Pt2ZnAg (P4/mmm), -3% biaxial strain in the (001) plane, other dimensions held; DFT-PBE; theoretical E_gap: 0.00 eV
ordered WSe0.5Te1.5 (P3m1, trigonal), uniaxial strain ε = -1.5% along [1-100]; rev-vdW-DF2; theoretical E_gap: 0.74 eV
MgCdPI (P3m1, trigonal), -1% biaxial strain parallel to (0001); PBEsol+D3(BJ); theoretical E_gap: 0.62 eV
HfSn3S8, sheet, -1% biaxial strain in its plane; HSE06@PBE; theoretical E_gap: 1.81 eV